r2SCAN+rVV10 predicts that (V, N)-codoped ZrO2 in the antipolar Pbca structure (3.12% cation and 1.56% anion substitution, respectively) (no applied stress, one SQS realization with cell contents Zr31VO63N) has a Bader charge of V (average) of 2.16 e, a Bader charge of Zr (average) of 2.69 e, a Bader charge of O (average) of -1.34 e and a Bader charge of N (average) of -1.14 e.